α-cristobalite SiO2(101) surface with 4.9 single silanol groups per nm², band of the bend of OH bonded to Hf (the higher in wavenumber of 2 such; one mode per cell) at the reacting site before the step O-HfCl(OH)2* + H2O → O-Hf(OH)3* + HCl (earlier: HfCl4 binds at O-H and loses Cl as HCl, then H2O replaces the grafted group's Cl with OH, releasing HCl (twice)), simulation cell of 1.6 nm² | GGA-PBEsol (remark: not checked against measurements; less sure, as it couples to atoms that were held) | infrared intensity (per cell, field normal to the surface) 3.4 km/mol